Hg₄SSe₂Te [I4̄2m]; r²SCAN+rVV10; density 7.90 g cm⁻³; decomposition energy (negative if stable) 30 meV atom⁻¹; cohesive energy per atom 1.94 eV atom⁻¹; DOS at the Fermi level 0.01 per eV per atom
Au₂CuTi₃ [Pmma]; DFT-r2SCAN; formation energy per atom -0.3 eV atom⁻¹
O₄Rb₄Sr [Cccm]; DFT-HSE06; calculated band-gap energy 3.1 eV
Ho₂Ir₂ScSi₃ [Cmcm]; DFT-r2SCAN; average vacancy-set energy 1.86 eV